First-principles data

Calculations on the (100) surface of C49 HfSi2 (Cmcm) (7.3 Å film) with DFT (r2SCAN) (remark: doubtful: it includes the strain energy of another functional's geometry) yield a surface energy of 2.04 J/m2.